compound  space group  theory  remark  highest-frequency Γ mode without LO–TO splitting [cm-1]
tetragonal Pb4SnSSe4  I4/m  PET-OMat-S (machine-learned potential)  without LO-TO splitting  166
GdLa2O3  P-3m1  r²SCAN  without LO-TO splitting  362
rhombohedral Sc4Rh2NiGa  R-3m  PET-OMat-S (machine-learned potential)  without LO-TO splitting  246
tetragonal BaAg4Zn4  I4/m  GGA-PBEsol  without LO-TO splitting  223
rhombohedral YScAsTe  R3m  SevenNet-0 (machine-learned potential)  without LO-TO splitting  185
rhombohedral Mg2Zn3Se4Te  R3m  SevenNet-l3i5 (machine-learned potential)  without LO-TO splitting  297
rhombohedral MgHg3ZnTe5  R3m  GGA-PBEsol  without LO-TO splitting  263
tetragonal PdNi4Cu4  I4/mmm  GGA-PBEsol  without LO-TO splitting  274
tetragonal Ti5Fe4Ga  P4/mmm  GGA-PBEsol  without LO-TO splitting  378
rhombohedral Ti2InS  R3m  GGA-PBEsol  without LO-TO splitting  426
V4Fe5Ga  P4/mmm  PET-OMat-S (machine-learned potential)  without LO-TO splitting  318
triclinic ScAu8Ga2  P-1  GGA-PBEsol  without LO-TO splitting  220
YNiAu  P21/c  GGA-PBEsol  without LO-TO splitting  267
tetragonal Ti3Nb2  I4/mmm  GGA-PBEsol  without LO-TO splitting  249
rhombohedral SrNiCu2Ga4  R-3m  SevenNet-0 (machine-learned potential)  without LO-TO splitting  215
monoclinic InAl4As2Sb3  Cm  GGA-PBEsol  without LO-TO splitting  340
orthorhombic MgRh2Si  Cmcm  GGA-PBEsol  without LO-TO splitting  445
orthorhombic Co2Ni2GeSi3  Fmm2  GGA-PBEsol  without LO-TO splitting  400
tetragonal Zr2Rh2Au  P4/mbm  PET-OMAD-S (machine-learned potential)  without LO-TO splitting  234
Rb2CdSbH  P21/m  GGA-PBEsol  without LO-TO splitting  1243
Ca3ZnAl3Sn2  P-62m  PET-OMat-S (machine-learned potential)  without LO-TO splitting  239
tetragonal PdNiCu4  P4/mmm  PET-OMat-S (machine-learned potential)  without LO-TO splitting  262
monoclinic Nb2WMo6  C2/m  PET-OMAD-S (machine-learned potential)  without LO-TO splitting  252
MnRuCoGa  F-43m  PET-OMat-S (machine-learned potential)  without LO-TO splitting  242